one-shot HSE06 on r2SCAN+rVV10 orbitals and geometries predicts that a substrate-free HfO2 film with a thickness of 6 cation layers, cut parallel to the (111) plane of the polar Pca21 crystal (polar c axis, 1 OH⁻ and 1 H⁺ on the positive and negative faces respectively, doping 2 Gd_Hf and 1 O vacancy per 45 Å², dopants at the negative-face surface cation layer) (remark: not checked against measurements; includes a lasting rearrangement of the host) has a doping reaction energy (reactant: bixbyite Gd2O3, by-product: monoclinic HfO2) of -0.513 eV per Gd.
PBEsol on r2SCAN+rVV10 geometries gives a free-standing (111) film of 6 cation layers cut from polar orthorhombic (Pca21) ZrO2 (polar axis c, with 1 × (OH⁻ added on the positive face and H⁺ added on the negative face), doped with 2 Gd for Zr and 1 O vacancy per 46 Å² cell, dopants in the outermost cation layer at the polarization's negative face) (remark: not checked against measurements; includes a lasting rearrangement of the host) a doping reaction energy (reactant: bixbyite Gd2O3, by-product: monoclinic ZrO2) of -0.488 eV per Gd.
PBEsol on r2SCAN+rVV10 geometries predicts that c-CeO2(111) (fluorite, Fm-3m, free-standing slab, 6 cation layers) (1×2 cell, bare, 2 Gd and 1 V_O per 102 Å² cell with Gd substituted for Ce, dopants in the outermost cation layer) (remark: not checked against measurements) has a solution energy (taking up bixbyite Gd2O3 and giving off fluorite CeO2) of 0.187 eV per Gd and a doping-induced shift of the dopant-side vacuum level relative to the far-side vacuum level of -0.30 eV.